First-principles data

1. tetragonal Ga4BP5 in I-4m2, tetragonal: EV93 harmonic mean of the directional hole effective masses 0.262 m0
2. Na2InScS4 in P-3m1: GGA-PBEsol (remark: without LO-TO splitting) highest-frequency Γ mode without LO–TO splitting 357 cm-1
3. rhombohedral NaScSe2 in R3m, rhombohedral: GGA-PBEsol mean electronic dielectric constant ε∞ 7.411, static refractive index n(0) averaged over directions 2.722
4. monoclinic La2In3Sn in Cm, monoclinic: r²SCAN room-temperature resistivity 86 μΩ-cm
5. Rb3NbSeTe3 in R3m, +1.2% biaxial strain in the (0001) plane: GW (G0W0 from r2SCAN) theoretical bandgap energy 2.7 eV
6. KNaPb2Br6 in R3, +2.4% uniaxial strain along [1-100], other dimensions held: LC-ωPBE theoretical minimum direct energy gap 7.961 eV
7. NaTe in P63/mmc: PBE0 theoretical bandgap energy 1.6 eV
8. trigonal YPO2S in P3m1, trigonal: HSE formation enthalpy -1.8 eV per atom
9. chalcopyrite AgInSe2 in I-42d, tetragonal: r2SCAN0 theoretical bandgap energy 1.9 eV [experiment: band gap 1.24 eV (chalcopyrite)]
10. L10 PdCu: HSE (remark: doubtful: it includes the strain energy of another functional's geometry) relative energy E_rel vs. the CsCl-type polymorph 3.07 meV atom⁻¹
11. VW2N3 in Cm, on the lattice of TaW2N3: r²SCAN near-Fermi-level density of states (DOS, window half-width ≈ 0.2 eV) 0.579 states/eV per atom, Drude ħω_p (rms average over x, y and z) 5.820 eV, (ρλ)_avg over directions 7.091 10⁻¹⁶ Ω m²
12. tetragonal W3Cr5 in P4/mmm, tetragonal: MACE-MPA-0 (machine-learned potential) min. optical phonon freq. at Γ (imag. as negative) 63.68 cm-1